{"formula": "methylated amorphous SiO2 (a model of SiOCH), with 2.8 Si-CH3 and 1.4 OH per nm²", "case": "H2 adsorbed on a full inhibitor layer of hexafluoroacetylacetone (enol) (bound by Hhfac + OH* → C5HO2F6* + H2O; 0.7 per nm²), 1.45 nm² cell, gas at 10 Pa", "xc": "transition-state theory on optB88-vdW//r²SCAN+rVV10", "remark": "r2SCAN+rVV10 missed its lab check on layers' densities and losses; one patch of a glass that a learned potential made; the slab may have a lower form", "log₁₀ of the equilibrium fractional surface coverage of the undissociated molecule at 250 °C, reactions excluded": -7.1}
{"formula": "clean W(110) surface", "case": "isopropoxodimethylaluminium adsorbed on a full inhibitor layer of acetic acid (bound by AcOH → C2H3O2* + ½ H2; 7.4 per nm²), less one molecule per cell,, 1.48 nm² cell, gas at 10 Pa", "xc": "transition-state theory on optB88-vdW//r²SCAN+rVV10", "remark": "not checked against measurements; a better pose may have been missed; the adsorbed precursor has a lower state, perhaps behind a barrier; with estimated vibrations", "log₁₀ of the equilibrium fractional surface coverage of the undissociated molecule at 250 °C, reactions excluded": -8.9}
{"formula": "hydroxylated monoclinic ZrO2(-111), with 4.5 bridging OH per nm²", "case": "tricarbonyl(trimethylenemethane)ruthenium adsorbed on a full inhibitor layer of bis(dimethylamino)dimethylsilane (bound by SiMe2(NMe2)2 + H* → SiC4H12N* + C2H7N; 2.3 per nm²), less one molecule per cell,, 1.33 nm² cell, gas at 10 Pa", "xc": "transition-state theory on HSE06-D3(BJ)//r²SCAN+rVV10", "remark": "not checked against measurements; with estimated vibrations", "log₁₀ of the equilibrium fractional surface coverage of the undissociated molecule at 250 °C, reactions excluded": -3.3}
{"formula": "bare Cu(111)", "case": "methoxo(methyl)bis(methylcyclopentadienyl)hafnium adsorbed on a full inhibitor layer of butanethiol (bound by BuSH → C4H9S* + ½ H2; 6.1 per nm²), 1.48 nm² cell, gas at 10 Pa", "xc": "transition-state theory on optB88-vdW//r²SCAN+rVV10", "remark": "not checked against measurements; with estimated vibrations", "log₁₀ of the equilibrium fractional surface coverage of the undissociated molecule at 250 °C, reactions excluded": -8.3}
{"formula": "a-Si3N4 with 4.3 NH2/nm² and 4.3 NH/nm²", "case": "HfCl4 adsorbed on a full inhibitor layer of 1,2-ethanedithiol (bound by ethanedithiol + NH2* → C2H5S2* + NH3; 3.4 per nm²), 1.16 nm² cell, gas at 10 Pa", "xc": "transition-state theory on optB88-vdW//r²SCAN+rVV10", "remark": "not checked against measurements; one patch of a glass that a learned potential made; the reference layer relaxed to a lower form; the slab has a lower form; with estimated vibrations", "log₁₀ of the equilibrium fractional surface coverage of the undissociated molecule at 250 °C, reactions excluded": -2.0}
{"formula": "clean Ru(0001) surface", "case": "tricarbonyl(2,3-dimethylbutadiene)ruthenium adsorbed on a full inhibitor layer of aniline (bound by aniline → C6H6N* + ½ H2; 1.9 per nm²), 1.57 nm² cell, gas at 10 Pa", "xc": "transition-state theory on optB88-vdW//r²SCAN+rVV10", "remark": "not checked against measurements; it binds more strongly between the inhibitors; with estimated vibrations", "log₁₀ of the equilibrium fractional surface coverage of the undissociated molecule at 250 °C, reactions excluded": -6.3}
{"formula": "TiN(100) (clean surface)", "case": "dicarbonyl(methylcyclopentadienyl)(nitrosyl)molybdenum adsorbed on a full inhibitor layer of butanethiol (bound by BuSH → C4H9S* + ½ H2; 5.6 per nm²), less one molecule per cell,, 1.78 nm² cell, gas at 10 Pa", "xc": "transition-state theory on optB88-vdW//r²SCAN+rVV10", "remark": "not checked against measurements; the reference layer relaxed to a lower form; with estimated vibrations", "log₁₀ of the equilibrium fractional surface coverage of the undissociated molecule at 250 °C, reactions excluded": -7.6}
{"formula": "amorphous Al2O3 with 7.2 OH per nm²", "case": "GaCl3 adsorbed, 1.11 nm² cell, gas at 10 Pa", "xc": "transition-state theory on optB88-vdW//r²SCAN+rVV10", "remark": "not checked against measurements; includes a surface proton's move; one patch of a glass that a learned potential made; the slab has a lower form", "log₁₀ of the equilibrium fractional surface coverage of the undissociated molecule at 250 °C, reactions excluded": 0.0}
{"formula": "bare amorphous HfO2", "case": "HfCl4 adsorbed, 1.19 nm² cell, gas at 10 Pa", "xc": "transition-state theory on ωB97M-V//r²SCAN+rVV10", "remark": "not checked against measurements; one patch of a glass that a learned potential made; the adsorbed molecule has a nearly broken bond", "log₁₀ of the equilibrium fractional surface coverage of the undissociated molecule at 250 °C, reactions excluded": 0.0}
{"formula": "bare Mo(110)", "case": "MoCl5 adsorbed on a full inhibitor layer of butanoic acid (bound by nPrCOOH → C4H7O* + O* + ½ H2; 3.9 per nm²), 1.54 nm² cell, gas at 10 Pa", "xc": "transition-state theory on optB88-vdW//r²SCAN+rVV10", "remark": "not checked against measurements; the adsorbed precursor is ionized, so this holds only at about one per cell; with estimated vibrations", "log₁₀ of the equilibrium fractional surface coverage of the undissociated molecule at 400 °C, reactions excluded": -4.3}
{"formula": "wz-CoO(0001) with 5.7 bridging OH nm⁻², as a model of the native oxide on cobalt", "case": "MoO2Cl2 adsorbed on a full inhibitor layer of acetic acid (bound by AcOH + OH* → C2H3O2* + H2O; 5.7 per nm²), 1.40 nm² cell, gas at 10 Pa", "xc": "transition-state theory on HSE06-D3(BJ)//r²SCAN+rVV10", "remark": "not checked against measurements; its electronic state is in doubt; with estimated vibrations", "log₁₀ of the equilibrium fractional surface coverage of the undissociated molecule at 400 °C, reactions excluded": -11.2}
{"formula": "amorphous Ta2O5 with 4.7 OH per nm²", "case": "tetrakis(dimethylamido)hafnium adsorbed on a full inhibitor layer of acetic acid (bound by AcOH + OH* → C2H3O2* + H2O; 3.9 per nm²), 1.27 nm² cell, gas at 10 Pa", "xc": "transition-state theory on rev-vdW-DF2//r²SCAN+rVV10", "remark": "not checked against measurements; one patch of a glass that a learned potential made; the slab has a lower form; with estimated vibrations", "log₁₀ of the equilibrium fractional surface coverage of the undissociated molecule at 250 °C, reactions excluded": -13.5}